First-principles data

## Ni adatom at the Se surface of suspended single-layer Janus 2H-WSSe
hybrid DFT (HSE06) results
most stable charge with Fermi level in mid gap: 0.00 e
highest stable charge: 1 e
lowest stable charge: 0.00 e

## OH on Se's site in free-standing monolayer GeSe (puckered)
rev-vdW-DF2 results
most stable charge with Fermi level in mid gap: -1 e